DFT results

We ran PBEsol on Si: the Si(001) surface with 2 Ge and 3 H added, structure c74e1b and found that its net change in energy since the start is -0.67 eV.